| compound | system | method | remark | max. PE over trajectory frames (perfect lattice taken as zero) [eV] |
|---|---|---|---|---|
| SiO2 | Si primary knock-on atom (PKA), low-quartz structure, struck atom bound to 4 O, 0 K box of 180 atoms, launched with 46.9 eV of kinetic energy ca. 3° off the [0001] direction and 42° off a direct hit on a bonded atom, O lying 4.3 Å ahead at a lateral offset of 0.9 Å, one simulation | PBEsol on r²SCAN geometries | not checked against measurements | 32.78 |